Simulation summary

1. BaLiCuO2 (P-4m2), 2 + 2 superlattice: r²SCAN V/N 16.2 Å3/atom